Ag$_{2}$AuGaF$_{6}$ [#12], neutral Ag$_{\mathrm{i}}$, supercell of 30 atoms by DFT-PBEsol => maximum displacement of a host atom from its unrelaxed position 0.667 Å
Zr$_{4}$InN [#10], neutral Zr$_{\mathrm{i}}$, supercell of 24 atoms by DFT-r2SCAN => maximum displacement of a host atom from its unrelaxed position 1.117 Å
Mg3In2SnO8 [Cm], neutral Li interstitial, 28-atom cell by DFT-r2SCAN => maximum displacement of a host atom from its unrelaxed position 0.267 Å
KInW$_{2}$O$_{8}$ [#164], neutral H$_{\mathrm{i}}$, supercell of 36 atoms by DFT-HSE06 => maximum displacement of a host atom from its unrelaxed position 0.385 Å
Ti$_{4}$SiC$_{2}$As [#187], neutral Si$_{\mathrm{i}}$, supercell of 32 atoms by DFT-r2SCAN => maximum displacement of a host atom from its unrelaxed position 0.829 Å
monoclinic FeNbO$_{4}$ [#13], neutral Nb$_{\mathrm{i}}$, supercell of 24 atoms by DFT-r2SCAN (remark: doubtful: a label or description may not fit the structure that was computed) => maximum displacement of a host atom from its unrelaxed position 2.323 Å
PbPoMnO$_{6}$ [#149], neutral O$_{\mathrm{i}}$, supercell of 27 atoms by DFT-r2SCAN => maximum displacement of a host atom from its unrelaxed position 0.114 Å
double perovskite BiNaCs2F6, neutral H interstitial, 30 atoms per supercell by DFT-r2SCAN => maximum displacement of a host atom from its unrelaxed position 1.099 Å